At the PBEsol level, CaGaAsO [P6$_{3}$mc, hexagonal] shows an average volume per atom of 18.6 A^3/atom.
According to MACE-MPA-0 (machine-learned potential), Y$_{2}$TaN$_{3}$O [Immm, orthorhombic] (remark: without LO-TO splitting) has a highest Γ-point phonon frequency of 797 1/cm.
According to SCAN, SrGeBr$_{6}$ [Fm$\bar{3}$m, cubic] has an effective mass of electrons of 0.35 m_e.
At the r²SCAN level, SrAg4Sn [F-43m] shows a G$_{H}$ of 30.15 GPa, a Young's modulus (Voigt–Reuss–Hill average) of 79.16 GPa, an elastic stiffness constant C$_{11}$ of 101.9 GPa, an elastic stiffness constant C$_{12}$ of 54.62 GPa and an elastic stiffness constant C$_{44}$ of 35.50 GPa.
At the LDA level, InAlAsSb [P4/mmm, tetragonal] shows an average volume per atom of 22.3 A^3/atom.
At the r²SCAN level, CaPt$_{2}$GeSi [P4/nmm, tetragonal] shows a unit-cell parameter a of 4.279 angstrom, a c-axis lattice parameter of 9.869 angstrom, a density of 9.757 g/cm^3 and an average nearest-neighbour interatomic distance of 2.585 angstrom.
According to evGW@r2SCAN, Bi$_{3}$S$_{3}$O$_{2}$ [I4/mmm, tetragonal] (1 GPa) has a calculated direct gap E$_{g}$,dir of 0.816 eV.
At the mBEEF level, Co$_{5}$Al$_{4}$ [I4/mmm, tetragonal] (remark: doubtful) shows a density of states within about 0.2 eV of the Fermi energy of 0.502 states/eV per atom, a spin polarization P close to the Fermi level of -20.75 % and a maximum atom-resolved spin moment of 1.268 μB.